{"compound": "gaseous CF3CH=CF2", "system": "name: 1,1,3,3,3-pentafluoropropene", "method": "G0W0@ωB97X-D3(BJ)//ωB97X-D3(BJ)", "binding energy of occupied level 1 (counted from the highest, with levels of like energy grouped) [eV]": 11.3, "binding energy of occupied level 2 (counted from the highest, with levels of like energy grouped) [eV]": 14.7, "binding energy of occupied level 3 (counted from the highest, with levels of like energy grouped) [eV]": 15.4, "binding energy of occupied level 4 (counted from the highest, with levels of like energy grouped) [eV]": 15.9, "binding energy of occupied level 5 (counted from the highest, with levels of like energy grouped) [eV]": 16.2, "binding energy of occupied level 6 (counted from the highest, with levels of like energy grouped) [eV]": 16.9}
{"compound": "gaseous CoEt(CO)4", "system": "name: tetracarbonyl(ethyl)cobalt", "method": "G0W0@ωB97X-D3(BJ)//ωB97X-D3(BJ)", "remark": "not checked against measurements", "binding energy of occupied level 1 (counted from the highest, with levels of like energy grouped) [eV]": 8.4, "binding energy of occupied level 2 (counted from the highest, with levels of like energy grouped) [eV]": 9.6, "binding energy of occupied level 3 (counted from the highest, with levels of like energy grouped) [eV]": 9.6, "binding energy of occupied level 4 (counted from the highest, with levels of like energy grouped) [eV]": 12.4, "binding energy of occupied level 5 (counted from the highest, with levels of like energy grouped) [eV]": 12.8, "binding energy of occupied level 6 (counted from the highest, with levels of like energy grouped) [eV]": 14.1}